## FrScS2 (P6_3/mmc), lattice parameters set to FrScSe2 values
HSE results
minimum optical phonon frequency ω_min at the Γ point (imaginary modes negative): 27.09 1/cm